First-principles data

r2SCAN meta-GGA gives a Mo dopant on a Ga site (MoGa) in ordered Ga0.25Al0.75P (space group #215) (an ordered alloy) a Bader charge on Mo for defect charge state q = +1 of 1.10 e and a Bader charge on Mo for defect charge state q = -1 of 0.79 e.